Computed values

MnInTiSe3 (space group P21/m) by DFT-r2SCAN => CBM effective mass 2.00 m0
CuCmO2 (space group R-3m) by DFT-r2SCAN => CBM effective mass 0.76 m0
Sr2Ge (space group Fm-3m) by DFT-r2SCAN => CBM effective mass 0.67 m0
Ba3WO6 (space group Fm-3m) by DFT-r2SCAN => CBM effective mass 0.71 m0
K2NaIrO4 (space group I-4) by DFT-r2SCAN => CBM effective mass 1.40 m0
Rb2TlInBr4 (space group P2/m) by r²SCAN+rVV10 => CBM effective mass 0.46 m0
LiPuS2 (space group R-3m) by DFT-r2SCAN => CBM effective mass 12.00 m0
RbCuH2 (space group Fd-3m) by DFT-r2SCAN => CBM effective mass 0.26 m0
hexagonal Ge2Sb2Te5 by r²SCAN+rVV10 => CBM effective mass 0.16 m0
EuHfO3 (space group Imma) by DFT-r2SCAN => CBM effective mass 0.51 m0
Tl2Ag2UTe4 (space group C2/m) by r²SCAN+rVV10 => CBM effective mass 3.00 m0
Cs3KTe2 (space group P-4m2) by r²SCAN+rVV10 => CBM effective mass 0.34 m0
ordered Rb0.5K0.5Ti2P3O12 (space group R-3) by DFT-r2SCAN => CBM effective mass 11.00 m0
NaCr(SeO4)2 (space group C2/m) by DFT-r2SCAN => CBM effective mass 2.30 m0
AcAuAsH (space group P3m1) by DFT-r2SCAN => CBM effective mass 0.37 m0
Ag3BeF5 (space group I4/mcm) by DFT-r2SCAN => CBM effective mass 0.47 m0
RbGeCl5 (space group Imm2) by r²SCAN+rVV10 => CBM effective mass 1.20 m0
C10H16Cl2N4O3 (space group P-1) by r²SCAN+rVV10 => CBM effective mass 13.00 m0
Ca3SnF2 (space group Cmcm) by DFT-r2SCAN => CBM effective mass 0.65 m0
β-Li3N (space group P63/mmc) by DFT-r2SCAN => CBM effective mass 0.37 m0
BaPdUO6 (space group P-31c) by DFT-r2SCAN => CBM effective mass 7.70 m0
LiMgCl3 (space group C2/m) by DFT-r2SCAN => CBM effective mass 0.44 m0
Ba2CrPaS6 (space group P21/c) by DFT-r2SCAN => CBM effective mass 9.30 m0
Rb2NiFeS4 (space group Fddd) by r²SCAN+rVV10 => CBM effective mass 2.10 m0
Ba(O2)2 (space group P21/c) by DFT-r2SCAN => CBM effective mass 7.30 m0
CsIClF (space group R3m) by r²SCAN+rVV10 => CBM effective mass 1.30 m0
MgBr2·4H2O (space group P21/c) by r²SCAN+rVV10 => CBM effective mass 0.39 m0
Hg2PBr (space group Pmma) by r²SCAN+rVV10 => CBM effective mass 0.18 m0
Cs2MnSnBr6 (space group Fm-3m) by r²SCAN+U+rVV10 => CBM effective mass 0.38 m0
wurtzite-derived Zn2PN3 by DFT-r2SCAN => CBM effective mass 0.34 m0
LuSBr (space group Pmmn) by r²SCAN+rVV10 => CBM effective mass 0.67 m0
SrGa2Se4 (space group I422) by r²SCAN+rVV10 => CBM effective mass 0.34 m0